Calculations on a (100) slab of Si3As4 in P-43m with r²SCAN yield a surface energy of 0.6 J/m2.